We ran DFT-PBEsol on the (100) surface of CoPt2Ni in I4/mmm (5.7 Å film) and found that its surface energy per unit area is 2.55 J m⁻². When ZnInGa in C2/m is calculated with DFT-r2SCAN, the mean density of states in a window of roughly ±0.2 eV centred on EF is 0.324 states/eV per atom. When a neutral boron interstitial in Y8GaSb3Te4 in R-3m (relative to the pure elements, supercell of 32 atoms) is calculated with DFT (LDA) (remark: doubtful: it includes the strain energy of another functional's geometry), the formation enthalpy is 1.85 eV. When copper-site gold in Ni2CuBi4 in P2_1/m (sublattice concentration 1/4) is calculated with DFT-PBEsol, the mean density of states in a window of roughly ±0.4 eV centred on EF is 0.403 states/eV per atom.